Calculated properties

## W<sub>4</sub>MoGe<sub>3</sub> [I4/mcm, no. 140], using the Nb<sub>4</sub>MoGe<sub>3</sub> cell parameters
PET-MAD-S 1.6 (machine-learned potential) results
shear modulus (Hill average): 58.89 GPa
Young's modulus (Hill average): 156.0 GPa
elastic constant C11: 292.2 GPa
elastic constant C12: 118.7 GPa
elastic constant C13: 84.04 GPa
elastic constant C33: 205.9 GPa

## UZn2P2O10 [C2/m]
PET-OMat-S (machine-learned potential) results
shear modulus (Hill average): 37.31 GPa
Young's modulus (Hill average): 98.38 GPa
Poisson's ratio (Hill average): 0.319
longitudinal speed of sound in a polycrystal: 5.332 km/s
transverse speed of sound in a polycrystal: 2.752 km/s
elastic Debye temperature: 387.4 K